α-cristobalite SiO2(101) slab with 4.9 single Si–OH groups per square nanometer of surface, reaction O-GaEt(OH)* + H2O → O-Ga(OH)2* + C2H6 (co-reactant's ligand exchange; following O-H* + GaEt3 → O-GaEt2* + C2H6 and then O-GaEt2* + H2O → O-GaEt(OH)* + C2H6; the grafted Ga is bonded to one O and one OH of the surface), in-plane supercell area of 1.63 nm²; transition-state theory on HSE06-D3(BJ)//r²SCAN+rVV10 with a ωB97M-V cluster correction (remark: r2SCAN+rVV10 missed its lab check on barriers; a higher saddle may lie on the way); log10 of the gas-surface reaction rate per available site (s⁻¹) at a reactant partial pressure of 1 Torr and 200 °C -9.0; log10 of the gas-surface reaction rate per available site (s⁻¹) at a reactant partial pressure of 1 Torr and 300 °C -7.0; log10 of the gas-surface reaction rate per available site (s⁻¹) at a reactant partial pressure of 1 Torr and 400 °C -5.6; log10 surface reaction rate constant (s⁻¹, from the adsorbed state, 100 °C) -13.0; log10 surface reaction rate constant (s⁻¹, from the adsorbed state, 200 °C) -7.3; log10 surface reaction rate constant (s⁻¹, from the adsorbed state, 300 °C) -3.7
H-terminated Ge(111) (one H per surface Ge atom), etch step (*Ge)SiF3 + H2O(g) → *GeH + SiF3(OH)(g) (H2O breaking the last Si-Ge back bond), simulation cell of 1.25 nm²; transition-state theory on rev-vdW-DF2//r²SCAN+rVV10 (remark: r2SCAN+rVV10 missed its lab check on barriers); log10 of the forward rate per vacant site (s⁻¹) from the gas at a reactant partial pressure of 1 Torr and 25 °C -15.4; log10 of the forward rate per vacant site (s⁻¹) from the gas at a reactant partial pressure of 1 Torr and 250 °C -7.8; log10 of the forward rate per vacant site (s⁻¹) from the gas at a reactant partial pressure of 1 Torr and 600 °C -3.6; log10 of the elementary-step rate constant in s⁻¹ from the adsorbed state at T = 25 °C -8.1
Si(111), with one H on each top Si atom, etch step Cl2(g) → Cl (on a further Si) + Cl (on its neighbour Si), with the surface's Si-Si and Si-Si parted, and Si-H formed (the first reaction of Cl2 near the Si-Si back bond of (*Si)3SiH), 1.15 nm² cell; transition-state theory on rev-vdW-DF2//r²SCAN+rVV10 (remark: r2SCAN+rVV10 missed its lab check on barriers; another bond may react more easily); base-10 logarithm of the forward rate per unoccupied site in s⁻¹, from the gas at 1 Torr, 25 °C -2.2; base-10 logarithm of the forward rate per unoccupied site in s⁻¹, from the gas at 1 Torr, 250 °C -0.2; base-10 logarithm of the forward rate per unoccupied site in s⁻¹, from the gas at 1 Torr, 600 °C 1.0; log10 k_ads→TS (s⁻¹) at 25 °C, adsorbed state as reactant 4.1; log10 k_ads→TS (s⁻¹) at 250 °C, adsorbed state as reactant 7.5; log10 k_ads→TS (s⁻¹) at 600 °C, adsorbed state as reactant 9.3
AlN(10-10) with each surface Al terminated by one F and each surface N by one H, etch step *NH + HCl(g) → Cl (on 1 Al) + *NH-H (HCl splitting its H-Cl bond), simulation cell of 0.93 nm²; transition-state theory on HSE06-D3(BJ)//r²SCAN+rVV10 (remark: not checked against measurements); log10 of the forward rate per vacant site (s⁻¹) from the gas at a reactant partial pressure of 1 Torr and 25 °C -29.2; log10 of the forward rate per vacant site (s⁻¹) from the gas at a reactant partial pressure of 1 Torr and 250 °C -15.8; log10 of the forward rate per vacant site (s⁻¹) from the gas at a reactant partial pressure of 1 Torr and 600 °C -8.6; log10 of the elementary-step rate constant in s⁻¹ from the adsorbed state at T = 25 °C -26.5; log10 of the elementary-step rate constant in s⁻¹ from the adsorbed state at T = 250 °C -10.4; log10 of the elementary-step rate constant in s⁻¹ from the adsorbed state at T = 600 °C -1.9